Calculated properties

Within r2SCAN, the Mössbauer signal from 197Au nuclei in Ca5AgAu2 in I4/mcm is found to have a nuclear quadrupole splitting of Au of -1.03 mm/s, a principal EFG component Vzz at the Au site of -9.63 ×10²¹ V/m² and a gold electric field gradient (EFG) asymmetry parameter of 0.25.
The 197Au Mössbauer spectrum of LaMgAuP2 in P3m1 was studied in r2SCAN, where its nuclear quadrupole splitting of Au equals 1.47 mm/s, its principal EFG component Vzz at the Au site equals 13.9 ×10²¹ V/m² and its gold electric field gradient (EFG) asymmetry parameter equals 0.00.
The Mössbauer signal from 197Au nuclei in La8AuAl2 in C2/m was studied in r2SCAN, where its nuclear quadrupole splitting of Au equals -0.67 mm/s, its principal EFG component Vzz at the Au site equals -6.00 ×10²¹ V/m² and its gold electric field gradient (EFG) asymmetry parameter equals 0.60.
Within r2SCAN, the Mössbauer signal from 197Au nuclei in Ag2AuAlF6 in C2/m is found to have a nuclear quadrupole splitting of Au of 1.39 mm/s, a principal EFG component Vzz at the Au site of 11.7 ×10²¹ V/m² and a gold electric field gradient (EFG) asymmetry parameter of 0.86.
The Mössbauer signal from 197Au nuclei in Ba2MgPtAu in P4/nmm was studied in r2SCAN, where its nuclear quadrupole splitting of Au equals -0.53 mm/s, its principal EFG component Vzz at the Au site equals -4.98 ×10²¹ V/m² and its gold electric field gradient (EFG) asymmetry parameter equals 0.00.
Within r2SCAN, the Mössbauer signal from 193Ir nuclei in CuIr2Te4 in Fd-3m is found to have a nuclear quadrupole splitting of Ir of -1.52 mm/s, a principal EFG component Vzz at the Ir site of -9.88 ×10²¹ V/m² and an iridium electric field gradient (EFG) asymmetry parameter of 0.00.
The 193Ir Mössbauer spectrum of SrIr2Sn2 in I4/mmm was studied in r2SCAN, where its nuclear quadrupole splitting of Ir equals -0.93 mm/s, its principal EFG component Vzz at the Ir site equals -6.06 ×10²¹ V/m² and its iridium electric field gradient (EFG) asymmetry parameter equals 0.00.
Within r2SCAN, the Mössbauer signal from 197Au nuclei in Gd5Au2Sb in I4/mcm is found to have a nuclear quadrupole splitting of Au of -1.01 mm/s, a principal EFG component Vzz at the Au site of -9.01 ×10²¹ V/m² and a gold electric field gradient (EFG) asymmetry parameter of 0.61.
Within r2SCAN, the Mössbauer signal from 197Au nuclei in La3Ni8Au in R3m is found to have a nuclear quadrupole splitting of Au of -0.25 mm/s, a principal EFG component Vzz at the Au site of -2.33 ×10²¹ V/m² and a gold electric field gradient (EFG) asymmetry parameter of 0.00.
The Mössbauer signal from 197Au nuclei in YMg5Au2 in Immm was studied in r2SCAN, where its nuclear quadrupole splitting of Au equals 1.54 mm/s, its principal EFG component Vzz at the Au site equals 14.5 ×10²¹ V/m² and its gold electric field gradient (EFG) asymmetry parameter equals 0.08.
Within r2SCAN, the Mössbauer signal from 193Ir nuclei in CaFeIrP2 in I-4m2 is found to have a nuclear quadrupole splitting of Ir of 1.16 mm/s, a principal EFG component Vzz at the Ir site of 7.54 ×10²¹ V/m² and an iridium electric field gradient (EFG) asymmetry parameter of 0.01.
Within r2SCAN, the Mössbauer signal from 193Ir nuclei in TiRhIrPt in Pmmm is found to have a nuclear quadrupole splitting of Ir of -1.15 mm/s, a principal EFG component Vzz at the Ir site of -7.48 ×10²¹ V/m² and an iridium electric field gradient (EFG) asymmetry parameter of 0.01.